{"compound": "ScHf2Zr4Ti", "space_group": "P4/mmm", "system": "Mg substituting for Ti, 1 in 4", "method": "DFT (PBEsol)", "N(E) within ~0.4 eV of EF [states/eV per atom]": 1.371}
{"compound": "V2Ru3Ir3", "space_group": "Pm", "method": "SCAN+rVV10", "N(E) within ~0.4 eV of EF [states/eV per atom]": 0.929}
{"compound": "TaRhCo2", "space_group": "P4/mmm", "system": "Ni substituting for Rh, 25% Ni", "method": "WC", "remark": "doubtful: the average over energy may be far from the value at the Fermi level itself, and can even change the other way", "N(E) within ~0.4 eV of EF [states/eV per atom]": 0.961}
{"compound": "AuNi5Te8", "space_group": "I-4m2", "system": "Co incorporated on the Ni sublattice (4-fold site), 1 of 10 replaced", "method": "r2SCAN+rVV10", "N(E) within ~0.4 eV of EF [states/eV per atom]": 0.591}
{"compound": "ZrRh2", "space_group": "Pnma", "method": "HSEsol", "N(E) within ~0.4 eV of EF [states/eV per atom]": 0.518}
{"compound": "Zr3Co8Zn", "space_group": "Cm", "system": "neutral Zr vacancy (next to 12 Co and 4 Zr), periodic cell with 36 atoms", "method": "DFT (PBEsol)", "remark": "doubtful: it relaxed to a cell whose proportions differ from the given one's by over 8%", "N(E) within ~0.4 eV of EF [states/eV per atom]": 1.238, "degree of spin polarisation around EF [%]": -37.94, "net magnetic moment of the simulation cell (spin only) [μB]": 16.23, "highest spin moment of any atom [μB]": 0.984}
{"compound": "Zr5SnGe2", "space_group": "Fmmm", "system": "Sb incorporated on the Ge sublattice, 1 of 8 replaced", "method": "DFT (r2SCAN)", "N(E) within ~0.4 eV of EF [states/eV per atom]": 0.880}
{"compound": "CoAl5", "space_group": "I4/mcm", "system": "neutral Co interstitial, periodic cell with 24 atoms", "method": "r2SCAN+rVV10", "N(E) within ~0.4 eV of EF [states/eV per atom]": 0.328}
{"compound": "CrRh4Ga3", "space_group": "R-3m", "system": "neutral antisite Rh on the Ga sublattice (8-fold site), periodic cell with 32 atoms", "method": "vdW-DF2", "N(E) within ~0.4 eV of EF [states/eV per atom]": 0.669, "degree of spin polarisation around EF [%]": 38.38, "net magnetic moment of the simulation cell (spin only) [μB]": 12.45, "highest spin moment of any atom [μB]": 2.653}
{"compound": "VNiGa", "space_group": "P-6m2", "method": "vdW-DF-C09", "N(E) within ~0.4 eV of EF [states/eV per atom]": 0.992}
{"compound": "Ge2BiGaTe5", "space_group": "R3m", "system": "neutral Bi interstitial, periodic cell with 36 atoms", "method": "DFT (LDA)", "N(E) within ~0.4 eV of EF [states/eV per atom]": 0.348}
{"compound": "HfNb2AlC2", "space_group": "P63/mmc", "system": "neutral O interstitial, 48-atom cell", "method": "DFT (r2SCAN)", "N(E) within ~0.4 eV of EF [states/eV per atom]": 0.291}
{"compound": "Sr5Ag2In", "space_group": "Fmmm", "system": "neutral In vacancy, periodic cell with 32 atoms", "method": "hybrid DFT (HSE06)", "N(E) within ~0.4 eV of EF [states/eV per atom]": 0.644}
{"compound": "nickel aluminate", "space_group": "I4_1/amd", "system": "Se incorporated on the Ni sublattice, 1 of 4 replaced", "method": "vdW-DF-cx", "N(E) within ~0.4 eV of EF [states/eV per atom]": 0.306, "degree of spin polarisation around EF [%]": -71.54, "net magnetic moment of the simulation cell (spin only) [μB]": 5.717, "highest spin moment of any atom [μB]": 1.586}
{"compound": "Co3Cu2", "space_group": "Cm", "system": "neutral Co vacancy (site 5 of 6), periodic cell with 30 atoms", "method": "DFT (PBEsol)", "N(E) within ~0.4 eV of EF [states/eV per atom]": 1.014, "degree of spin polarisation around EF [%]": -62.47, "net magnetic moment of the simulation cell (spin only) [μB]": 26.83, "highest spin moment of any atom [μB]": 1.653}
{"compound": "Ti5Ge3", "space_group": "P-31m", "system": "Ga incorporated on the Ge sublattice, 1 of 18 replaced", "method": "DFT (r2SCAN)", "N(E) within ~0.4 eV of EF [states/eV per atom]": 0.671}
{"compound": "LaNi3PtGa6", "space_group": "Amm2", "method": "hybrid DFT (HSE06)", "N(E) within ~0.4 eV of EF [states/eV per atom]": 0.310, "energy of mixing ΔE_mix (reference states: LaPt4Ga6 and LaNi4Ga6, both in space group P-6m2) [meV/atom]": -3.246}
{"compound": "Y2IrRh", "space_group": "P4/mmm", "system": "Au incorporated on the Rh sublattice, 1 of 8 replaced", "method": "DFT (LDA)", "N(E) within ~0.4 eV of EF [states/eV per atom]": 0.458}
{"compound": "MoSi3C4", "space_group": "Pmm2", "system": "Ga incorporated on the Si sublattice (site 2 of 2), 16.7% Ga-doped", "method": "DFT (PBEsol)", "N(E) within ~0.4 eV of EF [states/eV per atom]": 0.355}
{"compound": "dihafnium sulfide", "space_group": "P-3m1", "system": "Zr incorporated on the Hf sublattice, 1 of 18 replaced", "method": "DFT (r2SCAN)", "N(E) within ~0.4 eV of EF [states/eV per atom]": 0.299}
{"compound": "Sc3O", "space_group": "P6322", "method": "HSE03", "N(E) within ~0.4 eV of EF [states/eV per atom]": 0.967}
{"compound": "Pd4Ag5", "space_group": "I4/mmm", "system": "Cd incorporated on the Ag sublattice (next to 6 Ag and 6 Pd), 1 of 15 replaced", "method": "r2SCAN+SOC", "remark": "doubtful", "N(E) within ~0.4 eV of EF [states/eV per atom]": 0.400}
{"compound": "MgIrP", "space_group": "P-62m", "method": "hybrid DFT (HSE06)", "N(E) within ~0.4 eV of EF [states/eV per atom]": 0.151}
{"compound": "Rh6B2Sn3Bi2", "space_group": "P-62m", "method": "TM", "N(E) within ~0.4 eV of EF [states/eV per atom]": 0.433}
{"compound": "CaTi2O4", "space_group": "Cmcm", "system": "Sb incorporated on the Ti sublattice, 1 of 12 replaced", "method": "hybrid DFT (HSE06)", "remark": "doubtful: the cell isn't fully relaxed", "N(E) within ~0.4 eV of EF [states/eV per atom]": 0.110}
{"compound": "La8P3Se5", "space_group": "R-3m", "method": "rMS-RPBEl", "N(E) within ~0.4 eV of EF [states/eV per atom]": 0.423}
{"compound": "Ca2Zn3Ga4Sn", "space_group": "P-4m2", "system": "neutral Ga vacancy (site 2 of 3), periodic cell with 30 atoms", "method": "hybrid DFT (HSE06)", "N(E) within ~0.4 eV of EF [states/eV per atom]": 0.236}
{"compound": "tetragonal manganese mononitride", "system": "Sb incorporated on the Mn sublattice, 1 of 16 replaced", "method": "DFT (LDA)", "N(E) within ~0.4 eV of EF [states/eV per atom]": 0.601, "degree of spin polarisation around EF [%]": -3.93, "net magnetic moment of the simulation cell (spin only) [μB]": 2.67, "highest spin moment of any atom [μB]": 3.136}
{"compound": "TiNb3B4", "space_group": "Pmm2", "system": "S incorporated on the B sublattice (site 4 of 4), 1 of 16 replaced", "method": "DFT (r2SCAN)", "N(E) within ~0.4 eV of EF [states/eV per atom]": 0.235}
{"compound": "TaW4N5", "space_group": "P-6m2", "system": "Se incorporated on the N sublattice (site 1 of 3), 1 of 20 replaced", "method": "rev-vdW-DF2", "remark": "doubtful: the cells may differ in a second way, such as a distortion that only some of them made, so their differences needn't come from the stated change", "N(E) within ~0.4 eV of EF [states/eV per atom]": 0.417}
{"compound": "Zr3N2", "space_group": "C2/m", "system": "Hf substituting for Zr (site 1 of 2), 1 in 21", "method": "mTASK", "N(E) within ~0.4 eV of EF [states/eV per atom]": 0.379}
{"compound": "Zr4TiNbN6", "space_group": "P3m1", "method": "hybrid DFT (HSE06)", "N(E) within ~0.4 eV of EF [states/eV per atom]": 0.319}